* ThCr2Si2-type BaRh2As2, under uniaxial strain of +2% in the [001] direction: DFT-LDA average DOS within approximately ±0.2 eV of the Fermi level 0.680 states/eV per atom
* monoclinic Co4 Ga1 In1 Y4 (C2), non-spin-polarized: HSE average DOS within approximately ±0.2 eV of the Fermi level 0.462 states/eV per atom, total energy with respect to the ferromagnetically initialised solution 638.2 meV per Co atom
* TiVO3 (Pm-3m): v2-sregTM (remark: not the ground state) average DOS within approximately ±0.2 eV of the Fermi level 0.446 states/eV per atom, degree of spin polarisation around E_F 48.78 %, largest single-site spin moment (m_max) 1.530 μB
* TiTaFeCo (F-43m), -3% biaxial strain in the (001) plane: DFT-LDA average DOS within approximately ±0.2 eV of the Fermi level 1.190 states/eV per atom, average v_F 2.836 10⁵ m/s, degree of spin polarisation around E_F 1.25 %, largest single-site spin moment (m_max) 0.325 μB, E(ε) − E(0) 6.771 meV atom⁻¹, mean in-plane stress σ_∥ (positive = tensile) -2.948 GPa
* BaZrN2 (R-3m): r2SCAN+SOC average DOS within approximately ±0.2 eV of the Fermi level 0.075 states/eV per atom
* tetragonal In1 Sc5 Te4 (I4/m), at 0.5 GPa: GGA-PBEsol average DOS within approximately ±0.2 eV of the Fermi level 0.487 states/eV per atom
* Sc3CuPt (P2/m): WC average DOS within approximately ±0.2 eV of the Fermi level 0.940 states/eV per atom
* cubic Ag1 Ti1 (Pm-3m): PBEsol+SOC average DOS within approximately ±0.2 eV of the Fermi level 0.985 states/eV per atom, largest single-site spin moment (m_max) 0.673 μB, maximum magnitude of the site-projected orbital moment 0.003 μB, energy relative to the P4/mmm phase 71.90 meV atom⁻¹